Crystal & System & Method & Remark & Result \\
\hline
amorphous SiO₂ with 4.1×10¹⁴ OH/cm² & reaction O-H* + MoF6 → O-MoF5* + HF at a full inhibitor layer of butylphosphonic acid (bound by BuPO3H2 + OH* → PC4H10O3* + H2O; 3.4 per nm²), 1.45 nm² periodic slab, gas held at 10 Pa & transition-state theory on rev-vdW-DF2//r2SCAN+rVV10 & not checked against measurements; one patch of a glass that a learned potential made; the slab has a lower form; with estimated vibrations & log10 of the net rate per site in s⁻¹, ignoring competing reactions (250 °C) -21.0; log10 of the net rate per site in s⁻¹, ignoring competing reactions (400 °C) -16.1; log10 of the net rate per site in s⁻¹, ignoring competing reactions (550 °C) -13.0 \\
amorphous HfO2 with 6.7 OH per nm² & reaction O-[C3H9Si]* + Hf(NMe2)4 → O-Hf(NMe2)3* + [C3H9Si]NMe2 (Hf(NMe2)4 = tetrakis(dimethylamido)hafnium) at a full inhibitor layer of chlorotrimethylsilane (bound by SiMe3Cl + H* → SiC3H9* + HCl; 2.5 per nm²), less one molecule per cell,, 1.19 nm² cell, gas at 10 Pa & transition-state theory on HSE06-D3(BJ)//r2SCAN+rVV10 & not checked against measurements; from a constrained structure, not a true saddle; one patch of a glass that a learned potential made; other bonds change too; with estimated vibrations & log10 of the net rate per site in s⁻¹, ignoring competing reactions (150 °C) -7.6; log10 of the net rate per site in s⁻¹, ignoring competing reactions (250 °C) -7.6; log10 of the net rate per site in s⁻¹, ignoring competing reactions (350 °C) -7.6 \\
amorphous TiO₂ with 4.1×10¹⁴ OH/cm² & reaction O-H* + hexyne → O-(hexyne·H)* (hexyne = 3-hexyne), 1.46 nm² periodic slab, gas held at 10 Pa & transition-state theory on HSE06-D3(BJ)//r2SCAN+rVV10 & r2SCAN+rVV10 missed its lab check on sticking probabilities; one patch of a glass that a learned potential made; the product can fall back, so it assumes a further step that takes 1 s; the saddle may be that of another motion & log10 of the net rate per site in s⁻¹, ignoring competing reactions (150 °C) -2.5; log10 of the net rate per site in s⁻¹, ignoring competing reactions (250 °C) -2.4; log10 of the net rate per site in s⁻¹, ignoring competing reactions (350 °C) -4.2; log10 of the net rate per site in s⁻¹, ignoring competing reactions (450 °C) -5.7 \\
amorphous Si₃N₄ with 4.3 NH₂ and 4.3 NH per 100 Å² of surface & reaction [CH3O3S]* + HfCp(NMe2)3 → NMe2* + [CH3O3S]Hf(C5H5)(NMe2)2 (HfCp(NMe2)3 = (cyclopentadienyl)tris(dimethylamido)hafnium) at a full inhibitor layer of methanesulfonic acid (bound by MeSO3H + NH2* → CH3SO3* + NH3; 3.4 per nm²), less one molecule per cell,, 1.16 nm² periodic slab, gas held at 10 Pa & transition-state theory on r2SCAN+rVV10 & not checked against measurements; a higher saddle may lie on the way; an unconfirmed saddle; its edge-sharing tetrahedra may be unusually reactive; one patch of a glass that a learned potential made; the slab has a lower form; with estimated vibrations & log10 of the net rate per site in s⁻¹, ignoring competing reactions (150 °C) -31.5; log10 of the net rate per site in s⁻¹, ignoring competing reactions (250 °C) -26.3; log10 of the net rate per site in s⁻¹, ignoring competing reactions (350 °C) -22.8 \\